First-principles data

When Tl2YAcSe4 in P2/m is calculated with r²SCAN+rVV10, the m*_DOS (electrons) is 1.3 m₀, the CB effective density of states at 300 K is 3.6e+19 per cm³, the splitting between the lowest and second-lowest conduction bands is 0.06 eV, the effective mass (holes) is 0.32 m₀, the hole density-of-states effective mass is 0.33 m₀ and the effective density of states in the valence band at 300 K is 4.8e+18 per cm³.
When Au7Zn5 in C2/m is calculated with r2SCAN, the interband ε2 at 0.5 eV is 114, the interband ε2 at 0.75 eV is 75, the interband ε2 at 1 eV is 37, the interband ε2 at 1.25 eV is 18, the interband ε2 at 1.5 eV is 12 and the interband ε2 at 2 eV is 12.
We ran r2SCAN on hexagonal La3RuAl3Si2 in P-62m and found that its bulk elastic modulus is 78 GPa.
We ran r2SCAN on chalcopyrite BeGeP2 and found that its Ge quadrupolar coupling magnitude is 1.37 MHz, its highest Ge NQR frequency is 0.229 MHz, its EFG Vzz (P) is -8.67 ×10²¹ V/m² and its η of the EFG at P is 0.69.
When Ba2Pt in R-3m is calculated with r²SCAN+rVV10, the mean Bader basin volume V_Bader of Ba is 44.8 Å^3 and the mean Bader basin volume V_Bader of Pt is 43.6 Å^3.
When tetragonal La14AlSn in P4/mmm is calculated with r2SCAN, the DOS(EF) (with SOC) is 1.03 per eV per atom.
When orthorhombic MnUTe3 in Cmcm is calculated with r²SCAN+rVV10, the mean Bader basin volume V_Bader of Mn is 13.4 Å^3, the mean Bader basin volume V_Bader of U is 22.6 Å^3 and the mean Bader basin volume V_Bader of Te is 34.9 Å^3.
When La3Tc2O10 in C2/m is calculated with r2SCAN, the number of electrons in occupied 2p states per O atom is 4.7 and the occupied O 2p band center relative to the valence band maximum is -3.46 eV.
We ran r²SCAN+rVV10 on orthorhombic rubidium monophosphide in Pnma and found that its cell volume per atom is 29.7 Å³ per atom.
We ran r²SCAN+rVV10 shifted to the HSE06 gap on triclinic C3H10BaNO9P3 in P-1 and found that its refractive index at 589 nm in a direction 12° from the b axis is 1.62, its index of refraction at 589 nm along a principal axis tilted 45° from a is 1.64 and its RI at 589 nm (40° from the c axis) is 1.66.
We ran r²SCAN+rVV10 on orthorhombic dibasic lead sulfate in Cmcm and found that its band-gap shift per unit pressure is -77.7 meV/GPa, its theoretical volumetric deformation potential of the energy gap is 2.71 eV, its theoretical dE_g^dir/d ln V is 1.84 eV and its bulk modulus (K) is 34.9 GPa.
When rhombohedral As3Se2 in R-3m is calculated with r²SCAN+rVV10, the NN As–As separation is 2.50 angstrom and the distance between the nearest arsenic and selenium atoms is 2.64 angstrom.
When the 121Sb nuclear gamma resonance (NGR) spectrum of monoclinic NbSb3O8 in Pc is calculated with r2SCAN, the mean isomer shift δ with respect to InSb is -0.93 mm/s.
When monoclinic MnFeAs4 in P2/m is calculated with r2SCAN, the net magnetization is 0.00 Bohr magnetons per atom.
We ran r2SCAN on monoclinic Na3La2PaS6 in C2/m and found that its net magnetization is 0.00 Bohr magnetons per atom.
We ran r2SCAN on tetragonal Sc4BBi2 in I4/mmm and found that its unscreened plasma frequency is 2.20 eV, its square root of the mean-square Fermi velocity is 2.45 ×10⁵ m/s, its ρ·λ is 27.3 ×10⁻¹⁶ Ω m², its minimum plasma energy ħω_p is 1.97 eV, its maximum plasma energy ħω_p is 2.30 eV and its resistivity × MFP along the best axis is 26.2 ×10⁻¹⁶ Ω m².
We ran r²SCAN+rVV10 on tetragonal CsRbS in P4/nmm and found that its hull distance is 31 meV per atom, its cohesive energy is 2.80 eV per atom and its crystallographic density Dx is 3.39 g/cm3.
When monoclinic NaNb3Te4O16 in P21/m is calculated with r2SCAN, the crystallographic density Dx is 5.19 g/cm3.
When cubic tin tungstate in P213 is calculated with r2SCAN, the m*_DOS (electrons) is 21 m₀, the CB effective density of states at 300 K is 2.4e+21 per cm³, the splitting between the lowest and second-lowest conduction bands is 0.00 eV, the effective mass (holes) is 4.8 m₀, the hole density-of-states effective mass is 12 m₀ and the effective density of states in the valence band at 300 K is 1.1e+21 per cm³.
We ran r2SCAN on orthorhombic Sc5Rh2In4 in Pbam and found that its cell volume per atom is 20.5 Å³ per atom.
We ran r²SCAN shifted to the HSE06 gap on Li3In2(PO4)3 in R-3 and found that its index of refraction at 589 nm for light polarized perpendicular to the c-axis is 1.62 and its refractive index n in the crystallographic c direction at λ = 589 nm is 1.61.
We ran r²SCAN+rVV10 on monoclinic Rb3SmCl6 in P21/c and found that its m*_DOS (electrons) is 6.4 m₀, its CB effective density of states at 300 K is 4.1e+20 per cm³, its splitting between the lowest and second-lowest conduction bands is 0.00 eV, its effective mass (holes) is 12 m₀, its hole density-of-states effective mass is 14 m₀ and its effective density of states in the valence band at 300 K is 1.4e+21 per cm³.
We ran r2SCAN on monoclinic Ag7Au4Sb in C2/m and found that its unscreened Drude plasma energy is 6.04 eV, its smallest principal value of unscreened ħω_p is 5.66 eV, its plasmonic figure of merit −ε′/ε″ at 633 nm is 1.4, its solar absorptance of an opaque sample is 24 %, its T_vis of a 10 nm film is 33 % and its spectral width of the hyperbolic regime is 0.00 eV.
We ran r²SCAN+rVV10 shifted to the HSE06 gap on Fr2SnCl4 in I4/mmm and found that its n(0) is 1.96, its high-frequency dielectric constant is 3.83, its 589 nm refractive index is 2.45, its long-wavelength birefringence is 0.181, its birefringence at a wavelength of 589 nm is 0.790 and its photon energy at which the direct absorption coefficient reaches 1 μm⁻¹ is 2.03 eV.